| Compound | Space group | Method | ΔEf [eV per atom] |
|---|---|---|---|
| paraelectric strontium bismuth tantalate | I4/mmm | HSE | -2.39 |